DFT results

VSnS2Te2 (P3m1)
functional: rVV10
incompressibility: 34 GPa

Ba3Ti2Te6 (barium titanium telluride) (I4/mmm)
functional: DFT-PBEsol
incompressibility: 36 GPa